Simulation summary

Crystal & Space group & Functional & Shear modulus (Hill average) [GPa] & Young's modulus (Hill average) [GPa] & Elastic constant C11 [GPa] & Elastic constant C12 [GPa] & Elastic constant C13 [GPa] & Elastic constant C33 [GPa] \\
\hline
Bi2GeS2Te2 & R3m & LDA & 29.18 & 72.24 & 100.1 & 28.16 & 30.09 & 53.74 \\